1. Y2SrS4 (space group Cmcm): r2SCAN+SOC spin splitting of the valence band 0.00 meV, spin-splitting coefficient α_VB 0.00 eV Å, conduction-band spin splitting 0.00 meV, SOC-induced spin-splitting parameter α (conduction band) 0.00 eV Å
2. BiAg2Rb4Sb (space group Amm2): r2SCAN+SOC spin splitting of the valence band 110 meV, spin-splitting coefficient α_VB 0.74 eV Å, conduction-band spin splitting 7 meV, SOC-induced spin-splitting parameter α (conduction band) 0.29 eV Å
3. C3H7N2O4PS (space group P21/c): r2SCAN+SOC spin splitting of the valence band 0.00 meV, spin-splitting coefficient α_VB 0.00 eV Å, conduction-band spin splitting 0.00 meV, SOC-induced spin-splitting parameter α (conduction band) 0.00 eV Å
4. Mg4TlLi3F12 (space group Im-3): r2SCAN+SOC spin splitting of the valence band 0.00 meV, spin-splitting coefficient α_VB 0.00 eV Å, conduction-band spin splitting 0.00 meV, SOC-induced spin-splitting parameter α (conduction band) 0.00 eV Å
5. CdK2RbF5 (space group Immm): r2SCAN+SOC spin splitting of the valence band 0.00 meV, spin-splitting coefficient α_VB 0.00 eV Å, conduction-band spin splitting 0.00 meV, SOC-induced spin-splitting parameter α (conduction band) 0.00 eV Å
6. Rh2O3(II)-type Ga2O3: r2SCAN+SOC spin splitting of the valence band 0.00 meV, spin-splitting coefficient α_VB 0.00 eV Å, conduction-band spin splitting 0.00 meV, SOC-induced spin-splitting parameter α (conduction band) 0.00 eV Å
7. TiAg2Na2S4 (space group I-42m): r2SCAN+SOC spin splitting of the valence band 0.00 meV, spin-splitting coefficient α_VB 0.05 eV Å, conduction-band spin splitting 0.00 meV
8. alpha-PbO2-type MgF2: r2SCAN+SOC spin splitting of the valence band 0.00 meV, spin-splitting coefficient α_VB 0.00 eV Å, conduction-band spin splitting 0.00 meV, SOC-induced spin-splitting parameter α (conduction band) 0.00 eV Å
9. ZrNa2TeS2 (space group C2/m): r2SCAN+SOC spin splitting of the valence band 0.00 meV, spin-splitting coefficient α_VB 0.00 eV Å, conduction-band spin splitting 0.00 meV, SOC-induced spin-splitting parameter α (conduction band) 0.00 eV Å
10. Ag2CdP2S6 (space group C2/c): r2SCAN+SOC spin splitting of the valence band 0.00 meV, spin-splitting coefficient α_VB 0.00 eV Å, conduction-band spin splitting 0.00 meV, SOC-induced spin-splitting parameter α (conduction band) 0.00 eV Å
11. Na2LaYO4 (space group P2/m): r2SCAN+SOC spin splitting of the valence band 0.00 meV, spin-splitting coefficient α_VB 0.00 eV Å, conduction-band spin splitting 0.00 meV, SOC-induced spin-splitting parameter α (conduction band) 0.00 eV Å
12. TlCs3Te4 (space group Immm): r2SCAN+SOC spin splitting of the valence band 0.00 meV, spin-splitting coefficient α_VB 0.00 eV Å, conduction-band spin splitting 0.00 meV, SOC-induced spin-splitting parameter α (conduction band) 0.00 eV Å
13. Li2NaPO4 (space group Pnma): r2SCAN+SOC spin splitting of the valence band 0.00 meV, spin-splitting coefficient α_VB 0.00 eV Å, conduction-band spin splitting 0.00 meV, SOC-induced spin-splitting parameter α (conduction band) 0.00 eV Å
14. PbCN2 (space group Pnma): r2SCAN+SOC spin splitting of the valence band 0.00 meV, spin-splitting coefficient α_VB 0.00 eV Å, conduction-band spin splitting 0.00 meV, SOC-induced spin-splitting parameter α (conduction band) 0.00 eV Å
15. C5H12ClN3O2 (space group P21): r2SCAN+SOC spin splitting of the valence band 0.00 meV, conduction-band spin splitting 0.00 meV
16. MgCsAs (space group P4/nmm): r2SCAN+SOC spin splitting of the valence band 0.00 meV, spin-splitting coefficient α_VB 0.00 eV Å, conduction-band spin splitting 0.00 meV, SOC-induced spin-splitting parameter α (conduction band) 0.00 eV Å
17. SrZnC2N4 (space group Cmcm): r2SCAN+SOC spin splitting of the valence band 0.00 meV, spin-splitting coefficient α_VB 0.00 eV Å, conduction-band spin splitting 0.00 meV, SOC-induced spin-splitting parameter α (conduction band) 0.00 eV Å
18. WYN3 (space group Cmcm): r2SCAN+SOC spin splitting of the valence band 0.00 meV, spin-splitting coefficient α_VB 0.00 eV Å, conduction-band spin splitting 0.00 meV, SOC-induced spin-splitting parameter α (conduction band) 0.00 eV Å
19. CaCsSb (space group P4/nmm): r2SCAN+SOC spin splitting of the valence band 0.00 meV, spin-splitting coefficient α_VB 0.00 eV Å, conduction-band spin splitting 0.00 meV, SOC-induced spin-splitting parameter α (conduction band) 0.00 eV Å
20. Pd2MgK2O6 (space group C2/m): r2SCAN+SOC spin splitting of the valence band 0.00 meV, spin-splitting coefficient α_VB 0.00 eV Å, conduction-band spin splitting 0.00 meV, SOC-induced spin-splitting parameter α (conduction band) 0.00 eV Å
21. MoLi2SiN4 (space group I-4): r2SCAN+SOC spin splitting of the valence band 43 meV, conduction-band spin splitting 0.00 meV
22. RbBiH2F8 (space group P-1): r2SCAN+SOC spin splitting of the valence band 0.00 meV, spin-splitting coefficient α_VB 0.00 eV Å, conduction-band spin splitting 0.00 meV, SOC-induced spin-splitting parameter α (conduction band) 0.00 eV Å
23. Y2CClF (space group P3m1): r2SCAN+SOC spin splitting of the valence band 0.00 meV, conduction-band spin splitting 0.00 meV
24. MgSrBaCl6 (space group P-31c): r2SCAN+SOC spin splitting of the valence band 0.00 meV, spin-splitting coefficient α_VB 0.00 eV Å, conduction-band spin splitting 0.00 meV, SOC-induced spin-splitting parameter α (conduction band) 0.00 eV Å